Calculated properties

DFT-r2SCAN gives a film with its surfaces parallel to the (010) planes of Ca2PbSnO6 (ca. 12 Å thick, in the ordered crystal's own setting, outermost O sites occupied by Se) an ionization potential of 6.59 eV. r²SCAN+SOC gives BaSr2Zn (P4mm, no. 99) (remark: doubtful) a mean Fermi velocity of 2.928 10⁵ m/s. MS-PBEl predicts that the YZr5N6(010) surface (C2/m, no. 12) (t_film = 14.6 Å) has a density of states within about 0.2 eV of the Fermi level of 0.309 states/eV per atom. DFT-PBEsol gives a film with its surfaces parallel to the (100) planes of SrPd2Sb2 (~14 Å thick) a density of states within about 0.2 eV of the Fermi level of 0.466 states/eV per atom. DFT-PBEsol predicts that the AgMnO4(010) surface (P21/c, no. 14) (t_film = 8.3 Å) has a surface energy of 0.21 J/m². DFT-HSE06 predicts that Sc5Ge3 (P63/mcm, no. 193) has a density of states within about 0.4 eV of the Fermi level of 0.424 states/eV per atom. Experiment gives Mn (I-43m) a work function of 3.9 eV. DFT-PBEsol gives the Mn(0001) surface (P63/mmc, no. 194) (t_film = 5.9 Å) a work function of 5.18 eV. DFT-r2SCAN gives lanthanum substituting for barium in cubic perovskite BaMoO3 (1 out of 8) a lattice constant a of 4.033 Å, a mean distance from the doped site to its 12 nearest neighbours of 2.784 Å and a change in volume per atom of -0.361 %. MS1 predicts that bismuth substituting for tellurium (site 2 of 3) in K2Sb2SeTe3 (P1, no. 1) (1 out of 12) has a net spin moment of the cell of 1.002 μB and a largest spin moment on one atom of 0.329 μB. DFT-PBEsol gives molybdenum substituting for tantalum (site 2 of 2) in TaIr (Pmma, no. 51) (1 out of 12) a substitution energy of 0.40 eV. BEEF-vdW predicts that a film with its surfaces parallel to the (11-20) planes of AgZnGa (~9 Å thick, outermost Ag replaced by Au) (remark: doubtful) has a density of states within about 0.2 eV of the Fermi level of 0.292 states/eV per atom. DFT-r2SCAN predicts that HfRe2 (P63/mmc) has a density of states within about 0.4 eV of the Fermi level of 0.783 states/eV per atom.